Computed values

formula & symmetry & system & functional & remark & result \\
\hline
solution-phase equilibrium [Sn(C2H4NO2)(H2O)2]⁺ ⇄ [Sn(C2H4NO2)(OH)(H2O)] + H⁺ (solvent: water) & - & ligand, in any protonation state: glycinate & PBE0-D3(BJ)/SMD//B3LYP-D4 with 12 explicit outer waters & the same calculation in ωB97M-V/SMD missed its lab check; the method's mean absolute error on like measurements is 2.2 log units & negative base-10 logarithm of the acid dissociation constant at 25 °C 1.7 \\
(101) surface of α-cristobalite SiO2 with a single-silanol density of 4.9 nm⁻² & - & C atom (in a molecule with no bond to the surface; bonded to O and 2 C; one of 4 alike) of intact adsorbed Ni(acac)2, adsorbed at a surface density of 0.61 × 10¹⁴ per cm² & PBEsol ΔSCF on r2SCAN+rVV10 geometries & not checked against measurements; less sure, as electrons probably drifted into a level that the hole pulls down & core-level C 1s binding-energy shift (relative to C bonded to O and 2 C in gaseous Ni(acac)2) 0.61 eV \\
dissociation of [Au(C2H8NO)(OH)(H2O)2]³⁺ in water into [Au(C2H6NO)(H2O)2]²⁺, H2O and H⁺ & - & ligand, in any protonation state: ethanolamine & LC-ωPBE-D3(BJ)/SMD//B3LYP-D4 with no outer waters and a literature proton hydration energy & the same calculation in ωB97M-V/SMD missed its lab check; the method's mean absolute error on like measurements is 4.1 log units; a structure keeps a stray imaginary mode & negative base-10 logarithm of the acid dissociation constant at 25 °C -11.9 \\
the aqueous cleavage of the W-O bond of WO2(OH)-OWO2OH (a cluster model of WO3) by OH⁻ & - & 1 further explicit water, etchant at 1 mol/L, hydrolysis & B3LYP-D4/C-PCM & this method missed its lab check; the metal has fewer neighbors than in many solids, so may react far more easily than its film; the metal may hold too few waters; with so few waters the barrier may be far off; ωB97M-V's barriers on metals are below measured ones; forms with a further bridge, which can be much lower, were left out & free energy difference at 25 °C between the two points that fix the ωB97M-V barrier (upper minus lower) 19.9 kJ/mol \\
one P atom on free-standing pristine monolayer 1H-MoS2 & - & - & transition-state theory on rev-vdW-DF2 on r2SCAN+rVV10 geometries & not checked against measurements; the atom probably desorbs more easily than it passes; rough, by a factor of ten or more; no tunnelling & log₁₀ of the rate in s⁻¹ of crossing the membrane's permeation barrier from the landing site (T = 25 °C) -39.7; log₁₀ of the rate in s⁻¹ of crossing the membrane's permeation barrier from the landing site (T = 400 °C) -11.1 \\
rutile SnO2 & P42/mnm & F on O's site next to Zn on Sn's site, charge 0, spin 1/2, about Cs symmetry, nucleus: Sn with 6 O at 2.01 to 2.08 Å, 4.71 Å from the atom with the most spin & HSE06 & - & spin density integrated over the atom's Voronoi cell 0.000 electrons \\
(NH2)_Te in free-standing monolayer 2H-MoTe2 & - & - & r2SCAN+rVV10+SOC & the same atoms are lower as another defect; such values missed their lab check & charge-state transition level (0/−1) referenced to the VBM 1.10 eV; charge-state transition level (0/−1) under the CBM -0.07 eV; charge-state transition energy E(0/-1) on the absolute vacuum scale -3.84 eV; charge-state transition level (−1/−2) referenced to the VBM 1.66 eV; charge-state transition level (−1/−2) under the CBM -0.62 eV; charge-state transition energy E(-1/-2) on the absolute vacuum scale -3.29 eV \\
Zr-substituted Zn2SnO4 (P4122) (3.12% Zn-site substitution, [Zr] = 7.7×10²⁰ cm⁻³) & - & periodically repeated neutral dopants, site with 6 O neighbors and point symmetry 2, r2SCAN lattice constants of the pristine host, no SOC & r2SCAN & not checked against measurements; another form is close in energy, and other methods may prefer it & shift of the lowest VBM sublevel (doped − undoped) -0.256 eV; spectral weight of the lowest sublevel of the split valence band edge 9 %; shift caused by doping in the second lowest of the levels split from the top of the valence band 0.008 eV; VBM spectral weight (second split component from the bottom) 78 % \\